| Formula | Symmetry | Case | Functional | Remark | Result |
|---|---|---|---|---|---|
| monoclinic HfO₂ | - | Cr_Hf, total spin moment of 2 μB in the +2 charge state and 1 μB in the +1 charge state | HSE06 | the same atoms are lower as another defect; such energies were too low in their lab check | vertical emission energy if radiative (electron capture at charge +2) 4.22 eV |
| monoclinic Ga₂O₃ | - | nearest-neighbor V_O–V_O pair, on O bonded to 3 Ga at 1.87 Å on average and O bonded to 3 Ga at 1.87 Å on average, magnetization 1 μB per cell at charge +1 and 0 μB per cell at charge 0, not the lowest-energy form at charge +1 | r2SCAN | one charge is never the lowest (negative U); such energies were too low in their lab check | vertical emission energy if radiative (electron capture at charge +1) 0.67 eV; vertical photoionization energy (electron release from charge 0) 2.87 eV |
| β-Si3N4 | P63/m | interstitial Pt, net spin 1 μB at charge -1 and 0 μB at charge -2 | HISS | one charge is never the lowest (negative U); such values missed their lab check | vertical emission energy if radiative (electron capture at charge -1) 0.86 eV; vertical photoionization energy (electron release from charge -2) 2.80 eV; vertical emission energy if radiative (hole capture at charge -2) 3.83 eV; vertical photoionization energy (hole release from charge -1) 5.76 eV |
| 4H-SiC | - | Mn_Si, quasi-cubic Si site, spin moment 3 μB in charge state 0 and 4 μB in charge state -1 | HSE06 | such energies were too low in their lab check | vertical emission energy if radiative (electron capture at charge 0) 1.26 eV; vertical photoionization energy (electron release from charge -1) 1.96 eV; vertical emission energy if radiative (hole capture at charge -1) 1.18 eV; vertical photoionization energy (hole release from charge 0) 1.88 eV |
| bixbyite In2O3 | Ia-3 | Cr on In's site, on the In site with 6 O neighbours at a mean 2.19 Å, net spin 2 μB at charge +1 and 3 μB at charge 0, in a metastable form at charge 0 | r2SCAN | the host also self-traps holes; such energies were too low in their lab check | vertical emission energy if radiative (hole capture at charge 0) 0.39 eV |
| low quartz (SiO₂) | - | Cuᵢ, total spin moment of 1 μB in the +2 charge state and 0 μB in the +1 charge state, with a metastable structure in the +1 charge state | DD-r2SCAN | such values missed their lab check | vertical emission energy if radiative (electron capture at charge +2) 5.73 eV; vertical photoionization energy (electron release from charge +1) 8.62 eV; vertical emission energy if radiative (hole capture at charge +1) 1.96 eV; vertical photoionization energy (hole release from charge +2) 4.85 eV |
| c-Si | - | V_Si, total spin moment of 0 μB in the 0 charge state and 1 μB in the -1 charge state | HSE06 | the spin is unsure; such energies were too low in their lab check | vertical emission energy if radiative (electron capture at charge 0) 0.15 eV; vertical photoionization energy (electron release from charge -1) 0.55 eV; vertical emission energy if radiative (hole capture at charge -1) 0.59 eV; vertical photoionization energy (hole release from charge 0) 0.99 eV |
| zinc-blende GaAs | F-43m | Pt on Ga's site, net spin 2 μB at charge +1 and 3 μB at charge 0 | HISS | the spin is unsure; such values missed their lab check | vertical emission energy if radiative (electron capture at charge +1) 1.39 eV; vertical photoionization energy (electron release from charge 0) 1.63 eV; vertical emission energy if radiative (hole capture at charge 0) 0.09 eV; vertical photoionization energy (hole release from charge +1) 0.32 eV |
| ordered Hf₀.₅Zr₀.₅O₂ | Pc | Cu_Hf, total spin moment of 3 μB in the +2 charge state and 4 μB in the +1 charge state, with a metastable structure in the +1 charge state | HISS | the same atoms are lower as another defect; one charge is never the lowest (negative U); such values missed their lab check | vertical emission energy if radiative (electron capture at charge +2) 3.96 eV |
| wurtzite GaN | P63mc | Re on Ga's site, net spin 0 μB at charge +4 and 1 μB at charge +3 | HISS | an unsure charge correction; such values missed their lab check | vertical emission energy if radiative (electron capture at charge +4) 2.97 eV; vertical photoionization energy (hole release from charge +4) 1.09 eV |
| monoclinic ZrO₂ | - | Ca_Zr, total spin moment of 1 μB in the -1 charge state and 0 μB in the -2 charge state | DD-r2SCAN | one charge is never the lowest (negative U); such values missed their lab check | vertical emission energy if radiative (electron capture at charge -1) 3.30 eV |
| zincblende Si₀.₅Ge₀.₅ | - | Bᵢ, ordered alloy, total magnetic moment 1 μB for q = 0 and 0 μB for q = -1, metastable configuration for q = 0 | r2SCAN | one charge is never the lowest (negative U); such energies were too low in their lab check | vertical emission energy if radiative (electron capture at charge 0) 0.19 eV; vertical photoionization energy (hole release from charge 0) 0.58 eV |
| diamond-cubic Ge | - | Tiᵢ, total spin moment of 2 μB in the +2 charge state and 3 μB in the +1 charge state | r2SCAN | one charge would lose its carrier to a band; such energies were too low in their lab check | vertical emission energy if radiative (electron capture at charge +2) 0.45 eV |
| wurtzite AlN | P6₃mc | V_Al, total spin moment of 2 μB in the -1 charge state and 1 μB in the -2 charge state | HSE06 | such energies were too low in their lab check | vertical emission energy if radiative (electron capture at charge -1) 2.51 eV; vertical photoionization energy (electron release from charge -2) 3.86 eV; vertical emission energy if radiative (hole capture at charge -2) 1.73 eV; vertical photoionization energy (hole release from charge -1) 3.08 eV |
| hafnon (HfSiO₄) | - | V_O, total spin moment of 1 μB in the -1 charge state and 0 μB in the -2 charge state | DD-r2SCAN | one charge is never the lowest (negative U); the spin is unsure; a lower electronic state was found; such values missed their lab check | vertical emission energy if radiative (electron capture at charge -1) 0.33 eV; vertical photoionization energy (electron release from charge -2) 2.49 eV; vertical emission energy if radiative (hole capture at charge -2) 6.10 eV; vertical photoionization energy (hole release from charge -1) 8.25 eV |
| C | Fd3̄m | Hᵢ, total spin moment of 0 μB in the +1 charge state and 1 μB in the 0 charge state | r2SCAN | such energies were too low in their lab check | vertical emission energy if radiative (electron capture at charge +1) 2.67 eV; vertical photoionization energy (electron release from charge 0) 3.55 eV; vertical emission energy if radiative (hole capture at charge 0) 0.81 eV; vertical photoionization energy (hole release from charge +1) 1.68 eV |